Computed values

Calculations on Li/Sc co-doped rocksalt ZnO with 8.33% Li and 8.33% Sc on the cation sites (zero pressure, one Zn40Li4Sc4O48 SQS) with r2SCAN+rVV10 yield an average AIM (Bader) charge of Zn of 1.33 e, an average AIM (Bader) charge of Sc of 2.06 e, an average AIM (Bader) charge of Li of 0.90 e and an average AIM (Bader) charge of O of -1.36 e.
With r2SCAN+rVV10, we obtain for layered hexagonal (held flat) ZnO with Li on 8.33% of the cation sites and compensating vacancies on 4.17% of the O sites (stress-free, one quasi-random Zn44Li4O46 cell) an average AIM (Bader) charge of Zn of 1.30 e, an average AIM (Bader) charge of Li of 0.89 e and an average AIM (Bader) charge of O of -1.32 e.
Calculations on ZnO, layered hexagonal, buckling suppressed by constraint, cation-site dopants Li (4.17%) and Al (4.17%) (zero pressure, one Zn44Li2Al2O48 SQS) with r2SCAN+rVV10 yield an average AIM (Bader) charge of Zn of 1.31 e, an average AIM (Bader) charge of Li of 0.90 e, an average AIM (Bader) charge of Al of 2.58 e and an average AIM (Bader) charge of O of -1.35 e.
Calculations on vacancy-compensated Ge-doped rocksalt ZnO (Ge on 2.08% and vacancies on 2.08% of all cation sites) (zero pressure, one Zn46GeO48 SQS) with r2SCAN+rVV10 yield an average AIM (Bader) charge of Zn of 1.34 e, an average AIM (Bader) charge of Ge of 2.48 e and an average AIM (Bader) charge of O of -1.33 e.